DFT results

monolayer PbI2 stacked on monolayer WSTe / r2SCAN+rVV10 with HSE06 band edges / conduction band offset of PbI2 with respect to WSTe: -1.28 eV
SrO(100) grown on CaCrO4(101) / r2SCAN+rVV10 / interfacial work of separation: 0.835 J/m2 / smallest cross-interface atomic separation: 2.23 Å / interface dipole: -0.204 eV
P63mc CdS(10-10) on Immm CsO(011) / r2SCAN+rVV10 with HSE06 band edges / valence band offset of CdS with respect to CsO: -1.73 eV / conduction band offset of CdS with respect to CsO: -2.77 eV
ZnIn2Se4(001) grown on Si(100), coincidence cell 3 / r2SCAN+rVV10 with HSE06 band edges / valence band offset of ZnIn2Se4 with respect to Si: -0.798 eV / conduction band offset of ZnIn2Se4 with respect to Si: -0.0979 eV
Au(111) grown on Sr2ZnN2(001), coincidence cell 3 / r2SCAN+rVV10 / smallest cross-interface atomic separation: 3.13 Å / interface dipole: 3.37 eV
CsS(011) grown on SrY2O4(100) / r2SCAN+rVV10 with HSE06 band edges / valence band offset of CsS with respect to SrY2O4: 1.37 eV / conduction band offset of CsS with respect to SrY2O4: -1.23 eV
Zr(10-10) grown on GeAsSe(001) / r2SCAN+rVV10 / smallest cross-interface atomic separation: 2.61 Å / interface dipole: -0.967 eV
Im-3m Nb(100) on Pna21 ZnSiN2(010) / r2SCAN+rVV10 (remark: this method failed a lab check: work of separation) / interfacial work of separation: 3.05 J/m2